Relaxed structures from a DFT study of SiMe4 adsorbed on bare Cu(100)

They can include metastable forms and reference structures, such as a clean host or a free molecule. Learned potentials proposed many of the starting structures, and made any amorphous part.

A slab (C4Cu64H12Si), relaxed in r2SCAN+rVV10 with the first 32 atoms held:
81
Lattice="10.07 0 0 0 10.07 0 0 0 26" pbc="T T F"
Cu 1.259 1.259 5
Cu 3.776 1.259 5
Cu 6.294 1.259 5
Cu 8.811 1.259 5
Cu 1.259 3.776 5
Cu 3.776 3.776 5
Cu 6.294 3.776 5
Cu 8.811 3.776 5
Cu 1.259 6.294 5
Cu 3.776 6.294 5
Cu 6.294 6.294 5
Cu 8.811 6.294 5
Cu 1.259 8.811 5
Cu 3.776 8.811 5
Cu 6.294 8.811 5
Cu 8.811 8.811 5
Cu 0 0 6.78
Cu 2.518 0 6.78
Cu 5.035 0 6.78
Cu 7.553 0 6.78
Cu 0 2.518 6.78
Cu 2.518 2.518 6.78
Cu 5.035 2.518 6.78
Cu 7.553 2.518 6.78
Cu 0 5.035 6.78
Cu 2.518 5.035 6.78
Cu 5.035 5.035 6.78
Cu 7.553 5.035 6.78
Cu 0 7.553 6.78
Cu 2.518 7.553 6.78
Cu 5.035 7.553 6.78
Cu 7.553 7.553 6.78
Cu 1.258 1.258 8.575
Cu 3.775 1.258 8.576
Cu 6.295 1.258 8.574
Cu 8.813 1.259 8.575
Cu 1.258 3.775 8.575
Cu 3.775 3.775 8.575
Cu 6.295 3.776 8.579
Cu 8.812 3.777 8.578
Cu 1.258 6.295 8.574
Cu 3.776 6.295 8.578
Cu 6.294 6.294 8.58
Cu 8.812 6.293 8.577
Cu 1.26 8.813 8.575
Cu 3.776 8.812 8.578
Cu 6.293 8.813 8.576
Cu 8.813 8.813 8.575
Cu 0 0 10.314
Cu 2.518 0 10.314
Cu 5.035 0.003 10.313
Cu 7.553 0.002 10.313
Cu 0 2.518 10.313
Cu 2.516 2.516 10.311
Cu 5.036 2.512 10.31
Cu 7.552 2.514 10.312
Cu 0.004 5.035 10.313
Cu 2.513 5.036 10.31
Cu 5.031 5.032 10.308
Cu 7.555 5.035 10.317
Cu 0.002 7.554 10.312
Cu 2.515 7.552 10.312
Cu 5.035 7.555 10.314
Cu 7.557 7.559 10.305
H 4.57 4.633 12.591
H 7.524 5.529 12.573
H 5.322 7.605 12.653
C 4.602 4.606 13.691
C 7.531 5.461 13.674
C 5.325 7.57 13.754
H 7.85 4.448 13.931
H 4.868 3.584 13.974
H 3.584 4.802 14.04
H 8.294 6.16 14.026
H 4.32 7.842 14.085
H 6.017 8.346 14.092
Si 5.827 5.864 14.342
C 5.851 5.814 16.213
H 6.142 4.826 16.579
H 4.867 6.044 16.626
H 6.56 6.54 16.618

A slab (C4Cu64H12Si), relaxed in r2SCAN+rVV10 with the first 32 atoms held:
81
Lattice="10.07 0 0 0 10.07 0 0 0 26" pbc="T T F"
Cu 1.259 1.259 5
Cu 3.776 1.259 5
Cu 6.294 1.259 5
Cu 8.811 1.259 5
Cu 1.259 3.776 5
Cu 3.776 3.776 5
Cu 6.294 3.776 5
Cu 8.811 3.776 5
Cu 1.259 6.294 5
Cu 3.776 6.294 5
Cu 6.294 6.294 5
Cu 8.811 6.294 5
Cu 1.259 8.811 5
Cu 3.776 8.811 5
Cu 6.294 8.811 5
Cu 8.811 8.811 5
Cu 0 0 6.78
Cu 2.518 0 6.78
Cu 5.035 0 6.78
Cu 7.553 0 6.78
Cu 0 2.518 6.78
Cu 2.518 2.518 6.78
Cu 5.035 2.518 6.78
Cu 7.553 2.518 6.78
Cu 0 5.035 6.78
Cu 2.518 5.035 6.78
Cu 5.035 5.035 6.78
Cu 7.553 5.035 6.78
Cu 0 7.553 6.78
Cu 2.518 7.553 6.78
Cu 5.035 7.553 6.78
Cu 7.553 7.553 6.78
Cu 1.26 1.258 8.575
Cu 3.777 1.259 8.579
Cu 6.292 1.258 8.577
Cu 8.813 1.257 8.574
Cu 1.258 3.776 8.574
Cu 3.776 3.775 8.578
Cu 6.294 3.776 8.58
Cu 8.812 3.778 8.577
Cu 1.258 6.296 8.575
Cu 3.774 6.296 8.574
Cu 6.295 6.295 8.577
Cu 8.812 6.294 8.578
Cu 1.258 8.812 8.575
Cu 3.775 8.812 8.576
Cu 6.295 8.812 8.575
Cu 8.813 8.811 8.575
Cu 0 0.001 10.313
Cu 2.518 0.001 10.313
Cu 7.553 -0.001 10.312
Cu 0.001 2.517 10.312
Cu 2.513 2.518 10.311
Cu 5.035 2.517 10.32
Cu 7.558 2.511 10.306
Cu 0.004 5.035 10.312
Cu 2.514 5.035 10.309
Cu 5.031 5.04 10.303
Cu 7.554 5.036 10.315
Cu 0 7.553 10.313
Cu 2.516 7.554 10.312
Cu 5.036 7.556 10.311
Cu 7.553 7.556 10.312
Cu 5.036 10.067 10.313
H 5.108 2.863 12.582
H 7.521 4.734 12.59
H 4.659 5.833 12.723
C 5.191 2.782 13.679
C 7.555 4.71 13.691
C 4.703 5.786 13.821
H 5.855 1.941 13.891
H 8.261 3.923 13.968
H 7.965 5.669 14.018
H 4.195 2.536 14.055
H 3.679 5.645 14.176
H 5.05 6.762 14.169
Si 5.836 4.401 14.37
C 5.895 4.32 16.239
H 6.546 3.512 16.58
H 4.902 4.146 16.658
H 6.275 5.253 16.662

A slab (C4Cu64H12Si), relaxed in r2SCAN+rVV10 with the first 32 atoms held:
81
Lattice="10.07 0 0 0 10.07 0 0 0 26" pbc="T T F"
Cu 1.259 1.259 5
Cu 3.776 1.259 5
Cu 6.294 1.259 5
Cu 8.811 1.259 5
Cu 1.259 3.776 5
Cu 3.776 3.776 5
Cu 6.294 3.776 5
Cu 8.811 3.776 5
Cu 1.259 6.294 5
Cu 3.776 6.294 5
Cu 6.294 6.294 5
Cu 8.811 6.294 5
Cu 1.259 8.811 5
Cu 3.776 8.811 5
Cu 6.294 8.811 5
Cu 8.811 8.811 5
Cu 0 0 6.78
Cu 2.518 0 6.78
Cu 5.035 0 6.78
Cu 7.553 0 6.78
Cu 0 2.518 6.78
Cu 2.518 2.518 6.78
Cu 5.035 2.518 6.78
Cu 7.553 2.518 6.78
Cu 0 5.035 6.78
Cu 2.518 5.035 6.78
Cu 5.035 5.035 6.78
Cu 7.553 5.035 6.78
Cu 0 7.553 6.78
Cu 2.518 7.553 6.78
Cu 5.035 7.553 6.78
Cu 7.553 7.553 6.78
Cu 1.259 1.259 8.579
Cu 3.775 1.259 8.578
Cu 6.296 1.257 8.574
Cu 8.811 1.258 8.575
Cu 1.258 3.774 8.577
Cu 3.777 3.775 8.581
Cu 6.294 3.778 8.578
Cu 8.81 3.776 8.575
Cu 1.256 6.297 8.573
Cu 3.779 6.295 8.577
Cu 6.294 6.293 8.579
Cu 8.81 6.296 8.575
Cu 1.257 8.813 8.575
Cu 3.777 8.813 8.575
Cu 6.295 8.812 8.575
Cu 8.811 8.812 8.576
Cu 0 0 10.314
Cu 5.035 0 10.313
Cu 7.552 0.001 10.314
Cu 2.518 2.516 10.319
Cu 5.042 2.51 10.308
Cu 7.552 2.517 10.313
Cu 10.064 2.518 10.31
Cu 2.511 5.042 10.298
Cu 5.037 5.035 10.319
Cu 7.557 5.035 10.314
Cu 10.067 5.035 10.309
Cu -0.001 7.554 10.312
Cu 2.518 7.556 10.309
Cu 5.035 7.558 10.311
Cu 7.552 7.553 10.314
Cu 2.518 10.066 10.313
H 2.277 2.927 12.531
H 4.547 5.092 12.538
H 1.66 5.851 12.821
C 2.455 2.798 13.611
C 4.665 4.905 13.618
H 3.206 2.012 13.726
H 5.412 4.115 13.73
C 1.749 5.75 13.911
H 1.516 2.44 14.043
H 5.067 5.822 14.055
Si 3.005 4.431 14.348
H 0.754 5.509 14.294
H 2.033 6.73 14.303
C 3.153 4.268 16.207
H 3.881 3.5 16.481
H 2.196 3.994 16.656
H 3.476 5.208 16.661

A slab (C4Cu64H12Si), relaxed in r2SCAN+rVV10 with the first 32 atoms held:
81
Lattice="10.07 0 0 0 10.07 0 0 0 26" pbc="T T F"
Cu 1.259 1.259 5
Cu 3.776 1.259 5
Cu 6.294 1.259 5
Cu 8.811 1.259 5
Cu 1.259 3.776 5
Cu 3.776 3.776 5
Cu 6.294 3.776 5
Cu 8.811 3.776 5
Cu 1.259 6.294 5
Cu 3.776 6.294 5
Cu 6.294 6.294 5
Cu 8.811 6.294 5
Cu 1.259 8.811 5
Cu 3.776 8.811 5
Cu 6.294 8.811 5
Cu 8.811 8.811 5
Cu 0 0 6.78
Cu 2.518 0 6.78
Cu 5.035 0 6.78
Cu 7.553 0 6.78
Cu 0 2.518 6.78
Cu 2.518 2.518 6.78
Cu 5.035 2.518 6.78
Cu 7.553 2.518 6.78
Cu 0 5.035 6.78
Cu 2.518 5.035 6.78
Cu 5.035 5.035 6.78
Cu 7.553 5.035 6.78
Cu 0 7.553 6.78
Cu 2.518 7.553 6.78
Cu 5.035 7.553 6.78
Cu 7.553 7.553 6.78
Cu 1.258 1.26 8.575
Cu 3.775 1.26 8.575
Cu 6.295 1.26 8.574
Cu 8.813 1.258 8.575
Cu 1.259 3.775 8.575
Cu 3.776 3.776 8.577
Cu 6.293 3.775 8.576
Cu 8.813 3.775 8.575
Cu 1.257 6.293 8.574
Cu 3.776 6.293 8.578
Cu 6.294 6.294 8.579
Cu 8.812 6.295 8.576
Cu 1.258 8.813 8.575
Cu 3.775 8.813 8.575
Cu 6.295 8.812 8.578
Cu 8.812 8.811 8.578
Cu 0 0 10.314
Cu 2.516 0.002 10.311
Cu 5.036 0.005 10.31
Cu 7.552 0.002 10.312
Cu 0 2.518 10.314
Cu 2.517 2.518 10.313
Cu 5.036 2.514 10.312
Cu 7.553 2.516 10.312
Cu 0.001 5.035 10.312
Cu 2.513 5.035 10.31
Cu 5.034 5.033 10.313
Cu 7.557 5.03 10.305
Cu 0.002 7.553 10.313
Cu 2.512 7.552 10.309
Cu 5.032 7.557 10.307
Cu 7.554 7.553 10.315
H 5.183 4.913 12.595
H 7.467 6.912 12.63
H 4.567 7.929 12.566
C 5.136 4.931 13.696
C 7.439 6.933 13.73
C 4.552 7.926 13.668
H 5.773 4.115 14.05
H 4.104 4.704 13.975
H 3.513 7.762 13.967
H 7.807 7.914 14.044
H 4.847 8.928 13.99
H 8.148 6.178 14.079
Si 5.697 6.601 14.333
C 5.653 6.614 16.204
H 6.312 5.849 16.622
H 4.644 6.423 16.576
H 5.975 7.58 16.6

A slab (C4Cu64H12Si), relaxed in rev-vdW-DF2 with the first 32 atoms held:
81
Lattice="10.204 0 0 0 10.204 0 0 0 26.3458" pbc="T T F"
Cu 1.276 1.276 5.066
Cu 3.826 1.276 5.066
Cu 6.378 1.276 5.066
Cu 8.928 1.276 5.066
Cu 1.276 3.826 5.066
Cu 3.826 3.826 5.066
Cu 6.378 3.826 5.066
Cu 8.928 3.826 5.066
Cu 1.276 6.378 5.066
Cu 3.826 6.378 5.066
Cu 6.378 6.378 5.066
Cu 8.928 6.378 5.066
Cu 1.276 8.928 5.066
Cu 3.826 8.928 5.066
Cu 6.378 8.928 5.066
Cu 8.928 8.928 5.066
Cu 0 0 6.87
Cu 2.551 0 6.87
Cu 5.102 0 6.87
Cu 7.653 0 6.87
Cu 0 2.551 6.87
Cu 2.551 2.551 6.87
Cu 5.102 2.551 6.87
Cu 7.653 2.551 6.87
Cu 0 5.102 6.87
Cu 2.551 5.102 6.87
Cu 5.102 5.102 6.87
Cu 7.653 5.102 6.87
Cu 0 7.653 6.87
Cu 2.551 7.653 6.87
Cu 5.102 7.653 6.87
Cu 7.653 7.653 6.87
Cu 1.275 1.275 8.685
Cu 3.826 1.275 8.685
Cu 6.378 1.275 8.684
Cu 8.93 1.276 8.685
Cu 1.275 3.826 8.685
Cu 3.825 3.825 8.685
Cu 6.378 3.826 8.686
Cu 8.929 3.826 8.687
Cu 1.275 6.379 8.685
Cu 3.826 6.378 8.686
Cu 6.378 6.378 8.686
Cu 8.93 6.377 8.685
Cu 1.276 8.93 8.685
Cu 3.826 8.929 8.686
Cu 6.377 8.931 8.684
Cu 8.931 8.93 8.685
Cu 0 0 10.448
Cu 2.551 0 10.448
Cu 5.102 0.002 10.446
Cu 7.654 0.001 10.446
Cu 5.103 2.548 10.444
Cu 7.653 2.549 10.445
Cu 0 2.551 10.447
Cu 2.55 2.55 10.446
Cu 0.003 5.102 10.446
Cu 2.548 5.103 10.444
Cu 5.099 5.1 10.439
Cu 7.654 5.102 10.445
Cu 0.001 7.654 10.446
Cu 2.551 7.653 10.447
Cu 5.103 7.655 10.444
Cu 7.656 7.657 10.438
H 7.713 5.336 12.842
H 4.663 4.851 12.864
H 5.768 7.738 12.918
C 4.686 4.834 13.971
C 7.715 5.311 13.95
C 5.785 7.7 14.024
H 4.82 3.783 14.274
H 7.914 4.27 14.25
H 3.696 5.167 14.32
H 8.561 5.932 14.285
H 4.824 8.102 14.38
H 6.584 8.38 14.36
Si 6.069 5.935 14.618
C 6.09 5.891 16.499
H 6.251 4.868 16.871
H 5.137 6.252 16.916
H 6.893 6.525 16.904

A slab (C4Cu64H12Si), relaxed in vdW-DF2 with the first 32 atoms held:
81
Lattice="10.6168 0 0 0 10.6168 0 0 0 27.4118" pbc="T T F"
Cu 1.327 1.327 5.271
Cu 3.981 1.327 5.271
Cu 6.636 1.327 5.271
Cu 9.289 1.327 5.271
Cu 1.327 3.981 5.271
Cu 3.981 3.981 5.271
Cu 6.636 3.981 5.271
Cu 9.289 3.981 5.271
Cu 1.327 6.636 5.271
Cu 3.981 6.636 5.271
Cu 6.636 6.636 5.271
Cu 9.289 6.636 5.271
Cu 1.327 9.289 5.271
Cu 3.981 9.289 5.271
Cu 6.636 9.289 5.271
Cu 9.289 9.289 5.271
Cu 0 0 7.148
Cu 2.655 0 7.148
Cu 5.308 0 7.148
Cu 7.963 0 7.148
Cu 0 2.655 7.148
Cu 2.655 2.655 7.148
Cu 5.308 2.655 7.148
Cu 7.963 2.655 7.148
Cu 0 5.308 7.148
Cu 2.655 5.308 7.148
Cu 5.308 5.308 7.148
Cu 7.963 5.308 7.148
Cu 0 7.963 7.148
Cu 2.655 7.963 7.148
Cu 5.308 7.963 7.148
Cu 7.963 7.963 7.148
Cu 1.327 1.326 9.034
Cu 3.98 1.326 9.034
Cu 6.636 1.326 9.033
Cu 9.291 1.327 9.034
Cu 1.327 3.98 9.033
Cu 3.979 3.979 9.033
Cu 6.636 3.979 9.033
Cu 9.291 3.98 9.034
Cu 1.327 6.637 9.033
Cu 3.979 6.636 9.033
Cu 6.636 6.636 9.033
Cu 9.293 6.635 9.033
Cu 1.328 9.291 9.034
Cu 3.981 9.291 9.034
Cu 6.636 9.292 9.033
Cu 9.293 9.292 9.033
Cu 5.304 5.306 10.843
Cu 7.964 5.308 10.849
Cu 5.309 7.963 10.849
Cu 7.967 7.966 10.846
Cu 0 0 10.857
Cu 2.654 0 10.858
Cu 5.308 0.001 10.856
Cu 7.964 0.001 10.857
Cu 0 2.654 10.857
Cu 2.654 2.654 10.856
Cu 5.309 2.651 10.854
Cu 7.962 2.652 10.855
Cu 0.003 5.309 10.855
Cu 2.651 5.309 10.853
Cu 0.001 7.963 10.857
Cu 2.655 7.963 10.857
H 4.901 5.101 13.511
H 8.02 5.398 13.48
H 6.178 7.954 13.564
C 4.932 5.089 14.607
C 8.012 5.379 14.577
C 6.216 7.904 14.659
H 4.998 4.043 14.92
H 8.142 4.338 14.886
H 8.887 5.942 14.918
H 3.976 5.485 14.964
H 5.297 8.362 15.039
H 7.058 8.523 14.986
Si 6.396 6.11 15.251
C 6.421 6.065 17.146
H 6.515 5.04 17.517
H 7.261 6.64 17.545
H 5.503 6.486 17.564
